Computed values

Within hybrid DFT (HSE06), a C vacancy near the interface of SiO2 on 4H-SiC(11-20) (2.2 Å into the 4H-SiC from interface 2, at a site bonded to 4 Si) (remark: one site in one model; the defect moves or rebonds away from this site; this method missed its lab check) is found to have a transition level above valence band of amorphous SiO2 (+1/0) of 3.77 eV and a transition level below conduction band of amorphous SiO2 (+1/0) of 3.71 eV.